DFT results

According to WC, Au₂AsPO₈ (C2, no. 5) (remark: doubtful: it relaxed to a cell whose proportions differ from the given one's by over 8%) has an E_mix (ref. AuPO₄ and AuAsO₄, both C2/c) of 5.203 meV per atom.